We ran DD-r2SCANH with spin-orbit coupling on orthorhombic Mg2HgS3 [#43] and found that its calculated band-gap energy is 3.44 eV. We ran r2SCAN0 on lithium fluoride and found that its magnetization M is 0.00 μ_B/atom. We ran r2SCAN+rVV10 on monoclinic niobium(IV) chloride [#12] and found that its r2SCAN Boltzmann-transport lattice thermal conductivity κl along the best-conducting direction at 300 K is 6.68 W/(m·K). When tetragonal CrThN2 [#123] is calculated with r²SCAN, the largest site-resolved magnetic moment is 2.08 μ_B, the μ_0M_s is 0.00 T, the absolute DOS spin polarization at EF is 0.00 % and the ferromagnetic stabilization energy relative to the lowest competing magnetic order is -220 meV per magnetic atom.